With ωB97M-V/SMD//B3LYP-D4 with no outer waters, we obtain for aqueous [Ce(C2H3O3)(H2O)7]²⁺ (dodecahedral, doublet, ligand bound by 1 carboxyl O, protonated at alcohol O; ligand, in any protonation state: glycolate) a Ce–ligand Wiberg bond order (carboxyl O donor) of 0.43, a lowest Ce–O(H2O) WBI of 0.29 and a Ce–H₂O Wiberg bond order (highest value) of 0.32.
With LAK on r²SCAN geometries, we obtain for a Zn atom (bonded to 4 O; 3.29 Å from the defect) at interstitial H (charge -1; as a hydroxyl; nearest metals Zn at 2.2 Å, Zn at 2.5 Å, Ga at 2.5 Å, Ga at 2.7 Å and Ga at 2.7 Å) in amorphous Ga-Zn oxide (Ga:Zn = 2:1) (remark: such values missed their lab check; a learned potential made the glass; the structure isn't a minimum in HSE06; metals trap two of the electrons; includes a lasting rearrangement of the glass) a ⁶⁷Zn quadrupole coupling constant (C_Q) of 20.7 MHz.
With r²SCAN on r²SCAN+rVV10 geometries, we obtain for a surface Si atom (bonded to 3 N, and to O of the adsorbate; 0.3 Å above the adsorbate-free surface's top heavy atom) beside intact adsorbed EtOH on bare β-Si3N4(10-10) (coverage 0.76 per nm²) (remark: a bond of the surface opens) an initial-state Bader charge of Si (no core hole) of 3.11 e and a final-state partial charge on Si from Bader analysis, including the charge of the core hole of 3.14 e.
With HSE06 ΔSCF on r²SCAN geometries, we obtain for an O atom (of a hydroxyl; neighbours Zn at 2.05 Å (which has 5 O), In at 2.17 Å (6 O), Zn at 2.38 Å (5 O); H at 0.966 Å; 0.97 Å from the defect) at interstitial H (charge -1; as a hydroxyl; nearest metals Zn at 2.5 Å, In at 2.8 Å, Zn at 2.9 Å, Zn at 3.1 Å and In at 3.1 Å) in amorphous indium-zinc oxide (1:2 In:Zn) (remark: a learned potential made the glass; it may ionize in a larger cell; metals trap two of the electrons, and in HSE06 such forms are almost never as stable as charge +1; without the cell's charged background, about 0.2 eV higher per unit of positive charge) a core-electron binding energy shift ΔCEBE of O 1s from the O mean in the defect-free film of 1.25 eV.
Calculations on a Na-for-W substitution (Na(W)) in 2H-tungsten disulfide [No. 194] with DD-RSH-CAM (remark: a charge may not be stable) yield a lower end of the stable charge-state range of -3 e.
With r²SCAN ΔSCF on r²SCAN+rVV10 geometries, we obtain for a Cl atom (in ClF, which has no bond to the surface; bonded to F; accepting 2 H bonds from N) of reacted ClF3 (split into ClF2 (with no bond to the surface) and F (on H)) on (3NH2 + NH3)/AlN(0001) with one adsorbate on each top-layer Al (adsorbed at an areal density of 1.00/nm²) (remark: its lab check passed, but had no case like this; the slab has an unscreened polarization field; the slab's own field lowers the top's lines by roughly 0.55 eV against the substrate's; other products may be lower; less sure, as electrons probably drifted into a level that the hole pulls down) a Cl 2p3/2 BE (vs. E_vac of the adsorbate-free surface, one-point calibration to experiment) of 204.34 eV.
Calculations on interstitial K in α-quartz GeO2 [P3121] with DD-RSH-CAM (remark: a lower state may be missing; this method missed its lab check on levels) yield an emission FWHM at 300 K for hole capture in charge state 0 of 0.95 eV.
With LDA, we obtain for perovskite CaTiO3 with 4 Ca replaced by Sr and 4 Ti by Zr in a supercell of 8 formula units (one special quasirandom structure, stress-free) (remark: not checked against measurements; the perovskite cell's tilts and polarity may come from its cation order) a total energy relative to the perovskite end members (0.5 CaTiO3 + 0.5 SrZrO3) of 130.7 meV per formula unit.
Calculations on an H-decorated O vacancy near the Al2O3 interface on the In-terminated InAs(001) surface (0.4 Å into the amorphous Al2O3 from interface 1, the upper cation-terminated (001) face of InAs against Al2O3) with TASK (remark: one site in one model; one charge is only metastable; the same calculation in HSE06 missed its lab check) yield an Et − Ev (0/-1), InAs of 0.96 eV.
With PBEsol on HSE06 geometries, we obtain for Ga on Zr's site next to N on O's site in monoclinic ZrO2 [P21/c] (charge -1, spin 1/2, on the O site with 3 Zr at a mean 2.09 Å, about C1 symmetry, nucleus: O with 4 Zr at 2.13 to 2.30 Å, 3.06 Å from the atom with the most spin) (remark: this charge is never the stable one) an a_iso(¹⁷O) of -3.75 MHz, a ¹⁷O dipolar hyperfine coupling T (A∥ = a_iso + 2T) of -2.24 MHz, a nuclear quadrupole coupling constant of ¹⁷O of -0.75 MHz and a spin density integrated over the atom's Voronoi cell of 0.014 electrons.
With GGA-PBEsol, we obtain for the band of the Si-O stretch of OH bonded to Si (mixed with the bend of OH bonded to Si; motion of the slab's own bonds; the higher in wavenumber of 2 such; one mode per cell) at the reacting site before the step O-H* + SiMe3(NMe2) → O-SiMe2(NMe2)* + CH4 on amorphous SiO2 with 4.1 OH per nm² (1.5 nm² cell) (remark: such values missed their lab check in r2SCAN+rVV10; one small patch, and a learned potential made the glass) a wave number (harmonic) of 1057 cm-1.
Calculations on a near-interface Al-O bond (regular, non-defective) in SiO2 on polar-face Al0.25Ga0.75N (0.1 Å into the amorphous SiO2 from interface 1, the metal face, (0001), of Al0.25Ga0.75N against SiO2, total charge 0, reaction: Al-O + H2O → Al-OH + H-O) with r²SCAN + harmonic transition-state theory (remark: one path at one site in one model; may include a change elsewhere in the stack; only H's modes are counted, with one too many at the saddle; no tunnelling; not checked against measurements) yield a KIE (kH/kD) of the forward reaction at 125 °C of 1.3, a KIE (kH/kD) of the forward reaction at 400 °C of 1.2, a factor by which the reverse reaction is faster with hydrogen than with deuterium at 125 °C of 1.2 and a factor by which the reverse reaction is faster with hydrogen than with deuterium at 400 °C of 1.1.
Calculations on Cu substituting for Si at the coincidence interface of tetragonal MoSi2(110) with bcc Ta(110) (one solute atom per 1.06 nm², matched at 3:7 surface cells, rotated by 24.7°, Ta strained by 1.4% and -3.1%) with RPBE (remark: the same calculation in r2SCAN missed its lab check; an idealized interface, with no sites tried inside the Ta; the conductor would break within itself first) yield a Δ(2γ_int) per solute atom in the Rice-Wang model, solute on the MoSi2 fracture surface (negative = embrittling) of -0.75 eV.
Calculations on the reaction SiHCl2* → SiHCl* + Cl* (decomposition of an adsorbed fragment; the group's Cl moves to a surface Si atom that is three or more bonds from its site, and its Si atom bonds to a surface Si atom that is two bonds from its site) at the two atoms of one dimer (Si-SiHCl2 and Si-H) on otherwise clean Si0.5Ge0.5(001)-2×1 with its in-plane lattice constant fixed to that of Si (strain −2.0%) (slab model with a 2.36 nm² lateral cell) with r²SCAN+rVV10 (remark: one random arrangement of the alloy) yield a transition-state interatomic distance of the Cl–Si bond made in the reaction of 2.30 Å, a d(Si–Si) at the TS (bond formed) of 3.09 Å, a d(Si–Cl) at the TS (bond cleaved) of 2.52 Å and a lower bound on the TS imaginary frequency of 180 cm-1.
Calculations on N on C's site with added H near the interface of nitrided SiO2 on the polar faces of 4H-SiC (6.4 Å deep on the 4H-SiC side of interface 1, nitrided SiO2/Si-face 4H-SiC(0001)) with HSE (remark: one site in one model; a metastable level; the passivant doesn't stay bonded at the defect; this method missed its lab check) yield an Et − Ev (+1/0), 4H-SiC of 0.46 eV.
With rev-vdW-DF2, we obtain for the band of the bend of OH bonded to Si (mixed with the Si-O stretch of OH bonded to Si; motion of the slab's own bonds; 5 modes per cell) at the reacting site after the step O-H* + HfCl4 → O-HfCl3* + HCl on Si(111), with one OH on each top Si atom (1.2 nm² cell) (remark: an idealized termination; the product may have lower forms) a harmonic band position averaged over modes with intensities as weights of 886 cm-1.
With r²SCAN on HSE06 geometries, we obtain for P on Si's site next to Ti on Hf's site in HfSiO4 [I41/amd] (charge -1, spin 1, about Cs symmetry, nucleus: O with 1 Si at 1.61 Å, 1 Hf at 2.13 Å and 1 Ti at 2.22 Å, 2.22 Å from the atom with the most spin) (remark: in a test radical the isotropic part was over 25% off the all-electron value) an a_iso(¹⁷O) of 1.18 MHz and a ¹⁷O dipolar hyperfine coupling T (A∥ = a_iso + 2T) of 0.22 MHz.
Calculations on a Na-for-Nb substitution (Na(Nb)) in hexagonal niobium nitride [No. 187] with r²SCAN (remark: not checked against measurements; a structure wasn't relaxed in its final electronic state) yield a heat of solution of sodium (references: bulk Na and bulk Nb) of 3.62 eV.
Calculations on the transition state in the aqueous cleavage of the Si-O bond of Si(CH3)3-OH (a cluster model of a low-k organosilicate) by acid hydrolysis with H3O⁺ (3 further explicit waters, etchant at 1 mol/L, direct path with no adduct; at this point: Si-O forms and Si-O breaks) with ωB97M-V/SMD//B3LYP-D4 yield a WBI of the Si–O bond to the leaving group of 0.49, an IAO atomic charge at the Si centre of 1.55 e, a leaving-oxygen IAO charge of -0.69 e and a Wiberg index of the developing Si···O bond of 0.09.
With optB88-vdW on rev-vdW-DF2 geometries, we obtain for an ordered monolayer of the carboxylic acid C12H22O2 (R-COOH → RCOO* + ½ H2, R = undec-10-enyl) on bare NiAl(110) surface (4.33 molecules/nm², 1 per cell) (remark: this kind of calculation missed its lab check; such changes were mostly too negative; noisy by about 0.05 eV) a work function difference (coated minus uncoated) of -1.46 eV.
With r²SCAN, we obtain for an O atom (bonded to 1 In and 3 Ga; 3.14 Å from the defect) at two interstitial H from a split H2 (charge 0; as one H on metal and a hydroxyl; the metals nearest to either H are In at 1.7 Å, Zn at 2.5 Å, Ga at 2.6 Å, In at 2.6 Å and Ga at 3.0 Å) in amorphous In-Ga-Zn oxide (In:Ga:Zn = 2:1:1) (remark: such values missed their lab check; a learned potential made the glass; the structure isn't a minimum in HSE06) a C_Q (e²qQ/h) of ¹⁷O of 1.81 MHz and an electric-field-gradient (EFG) asymmetry η of 0.23.
Calculations on a parallel MgBr2 (top)/HfSe2 (bottom) bilayer along the AbC AbC → AbC BcA sliding path (stacking listed bottom to top, anions in uppercase, layers strained to a common in-plane lattice constant) with LDA (remark: not checked against measurements) yield a maximum lateral shear stress between the layers, starting from AbC AbC stacking of 332 MPa.
Calculations on the La–Lu complex (La(Hf)–Lu(Hf)) in monoclinic hafnium oxide (charge -1, spin 1/2, about C1 symmetry, nucleus: O with 3 Hf at 2.13 to 2.21 Å and 1 La at 2.43 Å, 4.45 Å from the atom with the most spin) with PBEsol on HSE06 geometries (remark: this charge is never the stable one) yield an a_iso(¹⁷O) of -2.82 MHz, a ¹⁷O dipolar hyperfine coupling T (A∥ = a_iso + 2T) of -3.68 MHz, a nuclear quadrupole coupling constant of ¹⁷O of 0.77 MHz and a spin density integrated over the atom's Voronoi cell of 0.023 electrons.
Calculations on the Cr–vacancy complex (Cr(Nb)–V(Nb)) in cubic niobium [No. 229] (at the global minimum of its migration energy profile) with RPBE (remark: the same calculation in PBEsol missed its lab check) yield a defect relaxation volume of -14.5 Å³.